Within r2SCAN with semicore states, an O atom (bonded to 3 In at 2.12 to 2.20 Å) in amorphous In-Ga-Zn oxide (In:Ga:Zn = 2:1:1) (defect-free, quenched sample 8) (remark: such values missed their lab check; a learned potential made the glass) is found to have a quadrupole coupling C_Q of ¹⁷O of 4.81 MHz.
The reaction H2S(g) → S(surface) + H2(g) on initially bare Cu(100), after adsorbing 1.0 S per nm² (1.01 nm² cell) was studied in r2SCAN+rVV10 (remark: this method missed its lab check), where its mean reaction energy (from zero up to this coverage) equals -2.05 eV.
B-site Mn (Mn_B) in c-BN (charge 0, spin 2, about D2d symmetry, nucleus: N with 4 B at 1.56 to 1.58 Å, 3.01 Å from the atom with the most spin, mean of 12 alike) was studied in r2SCAN on HSE06 geometries (remark: the ground state is unsure), where its quadrupole coupling eQVzz/h of ¹⁴N equals 0.27 MHz and its net spin on the atom (in its Voronoi cell) equals 0.004 electrons.
An N atom (in C8H25HfN4; bonded to 2 C and Hf; one of 3 alike) of reacted Hf(NMe2)4 (turned into C8H25HfN4 (with H from the slab, on N and O)) on aminated monoclinic HfO₂(001) with 3.8 × 10¹⁴ cm⁻² bridging NH₂ and 3.8 × 10¹⁴ cm⁻² bridging OH (adsorbate coverage of 0.95 per nm²) was studied in HSE06 ΔSCF on r2SCAN+rVV10 geometries (remark: not checked against measurements; the surface is metastable, as it has a lower form; other products may be lower), where its core-level N 1s binding-energy shift (relative to N bonded to 2 C and Hf in gaseous Hf(NMe2)4) equals -0.91 eV.
The ligand transfer Cl* + BBr3 → Br* + BClBr2, which hands Br to a top Mg atom (originally bonded to 5 Cl) on (101̄4) MgCl₂ surface (A = 1.56 nm² per surface cell) was studied in r2SCAN+rVV10 (remark: the saddle may be that of another motion), where its zero-point correction to the activation barrier (from the adsorbed state) equals 0.00 eV and its zero-point correction to the transition-state energy (relative to the separated reactants) equals 0.01 eV.
The Ge-vacancy pair (Ge_Ga–V_N) in wurtzite GaN (charge +1, spin 1/2, about C3v symmetry, nucleus: Ga with 4 N at 1.94 to 1.95 Å, 5.2 Å from the atom with the most spin) was studied in PBEsol on HSE06 geometries (remark: the isotropic part lacks core polarization), where its isotropic ⁶⁹Ga hyperfine coupling a equals -9.84 MHz and its axial ⁶⁹Ga hyperfine coupling b (A∥ = a + 2b) equals 0.48 MHz.
Within r2SCAN meta-GGA, the Ti-O pair (Ti_Si–Oᵢ) in 4H-SiC (P6₃mc) (4H polytype, charge -2, on the Si site with 4 C at 1.88 to 1.89 Å, atom: C with 3 Si at 1.82 to 1.90 Å and 1 Ti at 2.06 Å, 2.1 Å from the defect) is found to have a Bader charge of C (ground state) of -2.51 e and a change in the Bader charge of C (from the perfect crystal) of 0.22 e.
An As interstitial (Asᵢ) in monoclinic Ga₂O₃ (q = +5, defect density 1×10²⁰ cm⁻³, without phonon-carrier scattering) was studied in r2SCAN + T-matrix and Boltzmann transport (remark: this method missed its lab check on dopants that give free carriers; the defect's scattering is probably a little low; the longest shear waves are probably too slow), where its mean phonon-defect scattering rate (1 THz) equals 2.4 ns⁻¹.
An Al atom (in CH3AlCl; bonded to C and Cl, and to 2 Cl of the surface) of reacted AlMe2Cl (split into CH3AlCl2 (with Cl from the slab, on Cl) and CH3 (on Si)) on chlorine-passivated Si₀.₅Ge₀.₅(100)-2×1 surface (one Cl on each dimer atom) (adsorbate coverage of 0.82 per nm²) was studied in r2SCAN ΔSCF on r2SCAN+rVV10 geometries (remark: its lab check passed, but had no case like this; one random arrangement of the alloy; its calibration, in a metal, may not carry over; other products may be lower), where its core-level Al 2p3/2 binding energy (from the vacuum level of the adsorbate-free surface, calibrated to one measured line) equals 79.74 eV.
Within DFT-LDA, a CuInP₂S₆-type monolayer of AgInP₂Se₆ (downward-pointing dipole, relaxed from a polar starting structure) (remark: not checked against measurements) is found to have a valence band maximum relative to the vacuum above of -5.466 eV and a conduction band minimum relative to the vacuum above of -4.576 eV.
Within LAK with a full core hole on r2SCAN geometries, an O atom (of a hydroxyl; neighbours In at 2.32 Å (which has 6 O), In at 2.34 Å (5 O), In at 2.35 Å (6 O); H at 0.989 Å; 0.99 Å from the defect) at interstitial H (charge +1; as a hydroxyl; nearest metals In at 2.7 Å, Zn at 2.9 Å, In at 3.0 Å, Zn at 3.0 Å and In at 3.0 Å) in amorphous In-Ga-Zn oxide (In:Ga:Zn = 2:2:1) (remark: such values missed their lab check; a learned potential made the glass; includes a lasting rearrangement of the glass) is found to have a shift of the onset of the O K-edge absorption (relative to the same atom without the defect) of 1.40 eV and a shift of the centroid of the O K-edge absorption (relative to the same atom without the defect) of 1.05 eV.
interstitial W in amorphous In₂O₃ (+6 charge state, average over supercells) was studied in DD-PBE0 on r2SCAN geometries (remark: not checked against measurements; a learned potential made the glass; a saddle is unconfirmed; a lower path may be missing), where its barrier to migrate 10 Å from its lowest site equals 6.98 eV.